Within RPBE on rescaled rev-vdW-DF2 geometries, Ni_Sc in ScSi(010) (Sc termination, depth 4.8 Å) (lattice parameters c < a < b) (remark: the same calculation in rev-vdW-DF2 missed its lab check on pure metals) is found to have a substitution energy (Ni taken from ferromagnetic solid Ni, Sc returned to solid Sc) of 2.12 eV.
Within RPBE on rescaled rev-vdW-DF2 geometries, substitutional I at a site 4.4 Å below the Ru(101̄1) surface (remark: the same calculation in rev-vdW-DF2 missed its lab check on pure metals) is found to have a substitution energy (I taken from gaseous HI minus ½ H2, Ru returned to solid Ru) of 4.10 eV.